Calculated properties

crystal & symmetry & case & functional & computed band-gap energy [eV] \\
\hline
Zn2SSe & P3m1, no. 156 & at 1 GPa & DD-r²SCANH & 3.11 \\
NbVO5 & Ama2, no. 40 & +1.2% biaxial strain in the (001) plane & DFT (PBEsol) & 2.06 \\
Sc2CuPdAl2 & C2/m, no. 12 & - & DFT (r2SCAN) & 0.00 \\
Zr5Zn & P-62m & +2.25% shear strain between [1-100] and [11-20] & hybrid DFT (HSE06) & 0.00 \\
LaSnN & P4/nmm, no. 129 & - & hybrid DFT (HSE06) & 0.00 \\
MgScNO & P4/mmm, no. 123 & at 5 GPa & HSEsol & 1.84 \\
ScAlN2 & P4/nmm & at 4.5 GPa & M08-HX & 3.94 \\
In4Se3S & Pm, no. 6 & - & HSE06+D3(BJ) & 1.25 \\